Simulation summary

| Crystal | Theory | Remark | Log10 of an upper bound on the rate constant in s⁻¹ (300 °C, in 100 Pa of N2) |
|---|---|---|---|
| gas-phase reaction SiO → O + Si | a collision-limit estimate on CCSD(T)//PBE0-D3(BJ) with Lindemann falloff | not checked against measurements | -63.8 |